DFT results

Calculations on Al₆LuY [#187] with PET-OMat-S (machine-learned potential) yield a stiffness matrix element C44 of 59.35 GPa, a Poisson's ratio (Hill) of 0.285, a polycrystalline P-wave velocity of 5.057 km s⁻¹, an isotropic aggregate VS of 2.774 km s⁻¹ and a Debye temperature derived from elastic moduli of 343.2 K. Calculations on NiCoRuW [#47] (under biaxial strain of +2% in the (001) plane) with DFT (PBEsol) (remark: without LO-TO splitting) yield a highest-frequency Γ mode without LO–TO splitting of 262 cm⁻¹.